O4 Ti1 V1 (#65), -2% uniaxial strain along [010] by DFT-PBE => density of states within about 0.2 eV of the Fermi level 0.549 states/eV per atom, spin polarisation near the Fermi level 99.88 %, largest spin moment on one atom 0.952 μB, energy relative to the unstrained cell 5.527 meV/atom, uniaxial stress, positive in tension -7.999 GPa
WTi4C5 (R-3m) by DFT-PBE => density of states within about 0.2 eV of the Fermi level 0.241 states/eV per atom
Co1 Cu3 (#123) by DFT-r2SCAN => density of states within about 0.2 eV of the Fermi level 0.384 states/eV per atom, mean Fermi velocity 5.882 10⁵ m/s, spin polarisation near the Fermi level -23.67 %, largest spin moment on one atom 1.955 μB
C4 Nb1 Ta3 (#65), -1.5% uniaxial strain along [001] by DFT-PBE => density of states within about 0.2 eV of the Fermi level 0.327 states/eV per atom, uniaxial stress, positive in tension -7.972 GPa
WPCl (P-6m2) by PW91 => density of states within about 0.2 eV of the Fermi level 0.640 states/eV per atom
Mo2 Nb1 W1 (#6), -1% biaxial strain in the (001) plane by DFT-PBEsol => density of states within about 0.2 eV of the Fermi level 0.429 states/eV per atom, energy relative to the unstrained cell 4.206 meV/atom, mean in-plane stress, positive in tension -4.143 GPa
TaMoS4 (P-6m2), -1.2% biaxial strain in the (0001) plane by DFT (LDA) => density of states within about 0.2 eV of the Fermi level 0.391 states/eV per atom
MAX-phase Nb$_{2}$CGe by DFT-PBEsol => density of states within about 0.2 eV of the Fermi level 0.386 states/eV per atom
In2AlP2Sb (P3m1) by revPBE+D3(BJ) (remark: doubtful) => density of states within about 0.2 eV of the Fermi level 0.052 states/eV per atom
Mn2 Se1 Te1 (#187) by DFT-PBEsol (remark: doubtful) => density of states within about 0.2 eV of the Fermi level 0.105 states/eV per atom
Ag (#166), +1.5% uniaxial strain along [1-100] by DFT-r2SCAN => density of states within about 0.2 eV of the Fermi level 0.267 states/eV per atom, mean Fermi velocity 13.98 10⁵ m/s, uniaxial stress, positive in tension 1.279 GPa
Fe2HgCd (Fm-3m) by revTPSS (remark: not the ground state) => density of states within about 0.2 eV of the Fermi level 1.534 states/eV per atom, mean Fermi velocity 1.960 10⁵ m/s, largest spin moment on one atom 2.830 μB